Simulation summary

Within r²SCAN+rVV10, ZrCl4 adsorbed on bare diamond(100), with symmetric dimers (2×1) (coverage 0.99 per nm², intact) (remark: partly dissociated, with a bond stretched by over 18%) is found to have an E_def,surf of 1.97 eV, an E_def(adsorbate) of 3.79 eV, an interaction energy between the distorted adsorbate and distorted surface of -7.41 eV, a non-local dispersion part of the adsorption energy of -0.70 eV, a change in vibrational zero-point energy (ZPE) due to adsorption of 0.05 eV and a highest harmonic wavenumber of the adsorbate of 372 1/cm. Within r²SCAN+rVV10, CO adsorbate on Si–H-functionalized α-cristobalite SiO2(101) (Si–H: 4.9 nm⁻²) (non-dissociative adsorption, θ = 0.61 nm⁻²) is found to have an E_def,surf of 0.00 eV, an E_def(adsorbate) of 0.00 eV, an interaction energy between the distorted adsorbate and distorted surface of -0.14 eV, a non-local dispersion part of the adsorption energy of -0.09 eV, a change in vibrational zero-point energy (ZPE) due to adsorption of 0.02 eV and a highest harmonic wavenumber of the adsorbate of 2190 1/cm. Within r²SCAN+rVV10, AlMe2(OiPr) adsorbed on Si(111), with one Cl on each top Si atom (coverage 0.87 per nm², intact) (remark: at best metastable, as a reacted form is lower in r2SCAN+rVV10) is found to have an E_def,surf of 0.00 eV, an E_def(adsorbate) of 0.03 eV, an interaction energy between the distorted adsorbate and distorted surface of -0.51 eV and a non-local dispersion part of the adsorption energy of -0.35 eV. NH2 adsorbed on the clean GaP(110) surface (non-dissociative adsorption, θ = 0.80 nm⁻²) was studied in r²SCAN+rVV10, where its E_def,surf equals 1.07 eV, its E_def(adsorbate) equals 0.05 eV, its interaction energy between the distorted adsorbate and distorted surface equals -2.88 eV, its non-local dispersion part of the adsorption energy equals -0.10 eV, its change in vibrational zero-point energy (ZPE) due to adsorption equals 0.16 eV and its highest harmonic wavenumber of the adsorbate equals 3618 1/cm.